a free-standing (010) film of 6 cation layers cut from antipolar orthorhombic (Pbca) Hf0.5Zr0.5O2, indexed on a 10.0 × 5.2 × 5.1 Å cell, Hf and Zr in alternate planes, with 2 HF taken up on each face per 51 Å² cell by r2SCAN+rVV10 (remark: not checked against measurements; sensitive to the arrangement of H; the k-mesh can miss a band edge) → IE (higher-E_vac face) 7.63 eV, ionisation potential referenced to the lower of the two faces' vacuum levels 7.55 eV, depth of the conduction band minimum below the higher of the two surface vacuum levels 3.33 eV, E_vac − E_CBM on the side where the vacuum level is lower 3.26 eV, theoretical energy band gap (counting any surface states) 4.29 eV